[r2SCAN] Zn3Mo2O9 (P21/m): DOS effective mass m_d* of the conduction band = 4.8 m_e, effective density of states in the conduction band at 300 K = 2.7e+20 per cm³, energy separation to the next conduction band = 0.11 eV, hole effective mass = 2.6 m_e, density of states effective mass of holes = 3.2 m_e, N_V (300 K) = 1.4e+20 per cm³
[r2SCAN shifted to the HSE06 gap + spin-orbit coupling] YSbI6 (C2): zero-frequency electronic refractive index = 2.42, optical dielectric constant = 5.84, refractive index n (λ = 589 nm) = 2.69, long-wavelength refractive-index anisotropy = 0.070, birefringence at 589 nm = 0.123, Abbe number V_d = 5.4
[r2SCAN] Ni4PdPt4 (I4/mmm): optical absorption per unit volume of a small spherical particle in water between 400 and 700 nm = 14 μm²/μm³, optical absorption per unit volume of a small spherical particle in water between 700 and 1350 nm = 2.9 μm²/μm³
[r2SCAN] La2InAl2 (P4/mbm): Im ε_inter at ħω = 3 eV = 11, Im ε_inter at ħω = 5 eV = 7.8
[r2SCAN] NiMo3S4 (P-1): calculated E_gap = 0.00 eV
[r2SCAN] Zr6Fe2Al (Immm): cell volume per atom = 20.1 Å³ per atom
[r2SCAN+rVV10] La8SiAs3Te4 (R-3m): ρλ along the worst axis = 29.7 ×10⁻¹⁶ Ω m²
[r2SCAN] SrCa6Ir (C2/c): calculated E_gap = 0.00 eV